defect complex V_In + 3 H near the heterointerface of an amorphous Al₂O₃ film on amorphous In₃GaZn₂O₈, at a depth of 2.3 Å in amorphous In₃GaZn₂O₈ from interface 1; HSE06 (remark: one site in one model; the glass itself may hold the carrier; this method missed its lab check); transition level above valence band of amorphous In3GaZn2O8 (+4/+3): 0.48 eV; transition level above valence band of amorphous In3GaZn2O8 (+3/+2): 0.91 eV
substitutional zinc (Zn_Hf) near the interface in an amorphous HfO₂-on-In₃GaZn₂O₈ stack, both layers amorphous, z = 5.8 Å into a-HfO₂ (z = 0 at interface 2), bonding neighbors: 6 O; r2SCAN (remark: one site in one model; the same calculation in HSE06 missed its lab check); transition level above valence band of amorphous In3GaZn2O8 (0/-2): 0.39 eV